With r²SCAN+rVV10//rev-vdW-DF2, we obtain for HCN adsorbed on the Si-terminated Mo3Si(110) surface precovered with 17.7 Si atoms/nm² (1.35 nm² cell) (remark: the same calculation in rev-vdW-DF2 missed its lab check on clean surfaces; the search may have missed a lower arrangement of the layer) an adsorption energy E_ads (negative = bound) of -1.56 eV and a change in E_ads with respect to the pristine surface (positive = less strongly bound) of 0.03 eV.
With RPBE//rev-vdW-DF2, we obtain for Mo((CH3)3CN)2(N(CH3)2)2 adsorbed on Mo(110) precovered with 4.6 CO per nm² (1.75 nm² cell) (remark: the same calculation in rev-vdW-DF2 missed its lab check on clean surfaces) an adsorption energy E_ads (negative = bound) of -0.14 eV and a change in E_ads with respect to the pristine surface (positive = less strongly bound) of 0.29 eV.
With RPBE-D3//r²SCAN+rVV10, we obtain for Cl2 adsorbed on amorphous HfO2 with 6.7 F per nm² (coverage 0.84 per nm², intact) (remark: not checked against measurements; one small patch, and a learned potential made the glass; the surface is metastable, as it has a lower form) an adsorption energy (negative if bound) of -0.43 eV.
Calculations on trisilylamine (TSA) on the bare AlN(10-10) surface (coverage 1.08 per nm², intact) with RPBE-D3//r²SCAN+rVV10 (remark: not checked against measurements; at best metastable, as a reacted form is lower in r2SCAN+rVV10) yield an adsorption energy (negative if bound) of -1.22 eV.
With optB88-vdW//rev-vdW-DF2, we obtain for TiF4 adsorbed on the Cl-precovered Si-terminated C54-TiSi2(111) surface (10.3 Cl/nm²) (1.36 nm² cell) (remark: the same calculation in rev-vdW-DF2 missed its lab check on clean surfaces; the surface itself rearranges; the layer rearranges into a lower form than its reference; may include a further rebuilding of the surface) an adsorption energy E_ads (negative = bound) of -0.45 eV and a change in E_ads with respect to the pristine surface (positive = less strongly bound) of -0.15 eV.
With rev-vdW-DF2, we obtain for WCl5 adsorbed on bare Ti(0001) (coverage 0.84 per nm², intact) (remark: the same calculation in r2SCAN+rVV10 missed its lab check; the program warned about an electronic state; at best metastable, as a reacted form is lower in r2SCAN+rVV10) an adsorption energy (negative if bound) of -8.11 eV.
Calculations on NH2 adsorbed on Cu(100), with half a layer of Cl in fourfold hollows (c(2×2)) (coverage 0.99 per nm², intact) with rev-vdW-DF2 (remark: not checked against measurements; a bond of the surface opens) yield an adsorption energy (negative if bound) of -1.40 eV.
With RPBE//rev-vdW-DF2, we obtain for SiHCl3* on Si-precovered Ni-terminated δ-Ni2Si(100) (cell axes ordered b < a < c, 13.4 Si per nm²) (1.05 nm² cell) (remark: the same calculation in rev-vdW-DF2 missed its lab check on clean surfaces) an adsorption energy E_ads (negative = bound) of 0.29 eV.
Calculations on (CH3)3CNH2(ads) on CO-precovered Ru(0001) with a CO areal density of 7.9 × 10^14 cm⁻² (1.02 nm² cell) with r²SCAN+rVV10//rev-vdW-DF2 (remark: the same calculation in rev-vdW-DF2 missed its lab check on clean surfaces) yield an adsorption energy E_ads (negative = bound) of -2.16 eV and a change in E_ads with respect to the pristine surface (positive = less strongly bound) of -0.51 eV.
With r²SCAN+rVV10//rev-vdW-DF2, we obtain for IrCl3 on Si/Ir(111) at an Si precoverage of 7.8 atoms/nm² (1.03 nm² cell) (remark: the same calculation in rev-vdW-DF2 missed its lab check on clean surfaces; the surface itself rearranges; a pose with a barely broken bond is lower; an adsorbed state may be short-lived; it may split as it lands) an adsorption energy E_ads (negative = bound) of -5.43 eV.
Calculations on EtOH adsorbed on chlorinated α-Al2O3(0001), with 5.1 terminal Cl and 5.1 bridging OH per nm² (coverage 0.73 per nm², intact) with ωB97M-V//r²SCAN+rVV10 (remark: not checked against measurements) yield an adsorption energy (negative if bound) of -1.13 eV.
With r²SCAN+rVV10//rev-vdW-DF2, we obtain for SiH3N(CH3)2 adsorbed on Si-terminated CoSi2(111) precovered with 4.0 (Cp) per nm² (1.49 nm² cell) (remark: the same calculation in rev-vdW-DF2 missed its lab check on clean surfaces; an adsorbed state may be short-lived; the layer has a lower arrangement that the search missed) an adsorption energy E_ads (negative = bound) of -0.55 eV.
Calculations on ring-closed CH(CH2CH3)CH2CH2CH2CH2 adsorbed on the aluminum-terminated (10-11) face of Ni2Al3 with r²SCAN+rVV10//rev-vdW-DF2 (remark: the same calculation in rev-vdW-DF2 missed its lab check) yield an adsorption energy E_ads (negative = bound) of -0.57 eV and a reaction energy of formation from gaseous CH4 and gaseous H2 of 4.70 eV.
With r²SCAN+rVV10, we obtain for CF4 on hydroxylated w-ZnO(0001) with 5.6 bridge-bonded OH per nm² (coverage 0.92 per nm², intact) (remark: not checked against measurements; the slab has an unscreened polarization field) an adsorption energy (negative if bound) of -0.32 eV.
Calculations on CH3(ads) on Si-terminated t-MoSi2(112) (O precoverage = 12.1 nm⁻²) (1.24 nm² cell) with RPBE//rev-vdW-DF2 (remark: the same calculation in rev-vdW-DF2 missed its lab check on clean surfaces; the surface itself rearranges; the layer rearranges into a higher form than its reference, and a lower one may exist; the layer has a lower arrangement that the search missed; may include a further rebuilding of the surface) yield an adsorption energy E_ads (negative = bound) of -2.76 eV and a change in E_ads with respect to the pristine surface (positive = less strongly bound) of -0.27 eV.
Calculations on HCl adsorbed on Al/Rh-terminated RhAl(110) precovered with 8.9 O per nm² (1.01 nm² cell) with rev-vdW-DF2 (remark: this method missed its lab check on clean surfaces; the surface itself rearranges; an adsorbed state may be short-lived; only a state on top of the layer, and a chemisorbed one may have been missed; may include a further rebuilding of the surface) yield an adsorption energy E_ads (negative = bound) of -0.38 eV.
Calculations on Ta(NMe2)5 adsorbed on hydroxylated hexagonal La2O3(0001), with 10.0 OH per nm² (coverage 0.83 per nm², intact) with rev-vdW-DF2//r²SCAN+rVV10 (remark: not checked against measurements; one of several forms of this termination; the surface is metastable, as it has a lower form; a bond of the surface opens) yield an adsorption energy (negative if bound) of -1.07 eV.
Calculations on HCOOH adsorbed on hydroxylated bixbyite In2O3(111) with 3.4 × 10¹⁴ bridging OH per cm² (coverage 0.56 per nm², intact) with HSE06-D3//r²SCAN+rVV10 (remark: not checked against measurements; at best metastable, as a reacted form is lower in r2SCAN+rVV10) yield an adsorption energy (negative if bound) of -1.20 eV.
With HSE06-D3//r²SCAN+rVV10, we obtain for AlMe2(OiPr) adsorbed on Si(111), with one Cl on each top Si atom (coverage 0.87 per nm², intact) (remark: not checked against measurements; counts from the monomer, though the vapour can be largely dimers; at best metastable, as a reacted form is lower in r2SCAN+rVV10) an adsorption energy (negative if bound) of -0.53 eV.
Calculations on O2 adsorbate on the clean (111) surface of silver (coverage 0.87 per nm², intact) with rev-vdW-DF2 (remark: the same calculation in r2SCAN+rVV10 missed its lab check) yield an adsorption energy (negative if bound) of -0.22 eV.
With rev-vdW-DF2//r²SCAN+rVV10, we obtain for aniline adsorbed on bare rutile GeO2(110) (coverage 0.93 per nm², intact) (remark: depends on the slab's thickness) an adsorption energy (negative if bound) of -1.94 eV.
Calculations on Al(C2H5)3 adsorbed on the Al-terminated (110) face of Al3Ta after preadsorption of 5.0 C2H5 species per nm² (1.4 nm² cell) with RPBE//rev-vdW-DF2 (remark: the same calculation in rev-vdW-DF2 missed its lab check on clean surfaces; it may split as it lands) yield an adsorption energy E_ads (negative = bound) of 0.29 eV.
Calculations on adsorbed RuCl3 on the mixed Ru/Si-terminated (110) surface of CsCl-type RuSi with a precoverage of 14.4 Si atoms per nm² (0.97 nm² cell) with optB88-vdW//rev-vdW-DF2 (remark: the same calculation in rev-vdW-DF2 missed its lab check on clean surfaces; the surface itself rearranges; the layer rearranges into a higher form than its reference, and a lower one may exist; an adsorbed state may be short-lived) yield an adsorption energy E_ads (negative = bound) of -5.49 eV and a change in E_ads with respect to the pristine surface (positive = less strongly bound) of -1.21 eV.
Calculations on Al(CH3)2Cl adsorbed on Al-terminated RuAl(100) precovered with 3.1 (Cp) per nm² (1.61 nm² cell) with r²SCAN+rVV10//rev-vdW-DF2 (remark: the same calculation in rev-vdW-DF2 missed its lab check on clean surfaces) yield an adsorption energy E_ads (negative = bound) of -1.00 eV.
With RPBE//rev-vdW-DF2, we obtain for the AlCl3/Rh(100) adsorption system (remark: the same calculation in rev-vdW-DF2 missed its lab check) an adsorption energy E_ads (negative = bound) of -1.20 eV and a formation energy referenced to solid Al and gas-phase HCl and H2 of -4.09 eV.
Calculations on O2 adsorbed on bare tetragonal SrTiO3(001), TiO2-ended (coverage 0.83 per nm², intact) with RPBE-D3//r²SCAN+rVV10 (remark: not checked against measurements; the real surface's reconstruction is left out) yield an adsorption energy (negative if bound) of -0.08 eV.
With rev-vdW-DF2, we obtain for Ni(iPr-amd)2 adsorbed on Al/Ni-terminated NiAl(110) precovered with 12.2 Al per nm² (1.64 nm² cell, iPr-amd: N,N'-diisopropylacetamidinate) (remark: this method missed its lab check on clean surfaces; the surface itself rearranges) an adsorption energy E_ads (negative = bound) of -3.48 eV.
Calculations on AlEt3 adsorbed on Si0.5Ge0.5(100)-(2×1), with one Cl on each dimer atom (coverage 0.82 per nm², intact) with HSE06-D3//r²SCAN+rVV10 (remark: not checked against measurements; one random arrangement of the alloy; counts from the monomer, though the vapour can be largely dimers; at best metastable, as a reacted form is lower in r2SCAN+rVV10) yield an adsorption energy (negative if bound) of -0.65 eV.
With optB88-vdW//rev-vdW-DF2, we obtain for SiHCl3 adsorbed on Si-terminated TaSi2(10-12) precovered with 15.7 F per nm² (1.53 nm² cell) (remark: the same calculation in rev-vdW-DF2 missed its lab check on clean surfaces; the surface itself rearranges; the layer rearranges into a lower form than its reference; the layer has a lower arrangement that the search missed; the search may have missed a lower arrangement of the layer; may include a further rebuilding of the surface) an adsorption energy E_ads (negative = bound) of -0.54 eV.
Calculations on RhF6 adsorbed on Si-terminated MnP-type RhSi(011) (axes b < a < c) precovered with 7.6 I per nm² (1.58 nm² cell) with optB88-vdW//rev-vdW-DF2 (remark: the same calculation in rev-vdW-DF2 missed its lab check on clean surfaces; the layer rearranges into a higher form than its reference, and a lower one may exist) yield an adsorption energy E_ads (negative = bound) of -4.63 eV.
With rev-vdW-DF2, we obtain for SiH3I adsorbed on the (110) facet of Mo5Si3 with Si as the terminating layer (remark: this method missed its lab check; some starts fell apart, so it may be short-lived) an adsorption energy E_ads (negative = bound) of -1.41 eV and a ΔE_form with SiH4, HI and H2 gases as the energy reference of -2.07 eV.
Calculations on H2O on the Si-terminated IrSi(011) surface (axes b < a < c) with a precoverage of 15.3 Si per nm² (1.57 nm² cell) with r²SCAN+rVV10//rev-vdW-DF2 (remark: the same calculation in rev-vdW-DF2 missed its lab check on clean surfaces; the surface itself rearranges; the layer is metastable) yield an adsorption energy E_ads (negative = bound) of -0.56 eV and a change in E_ads with respect to the pristine surface (positive = less strongly bound) of 0.36 eV.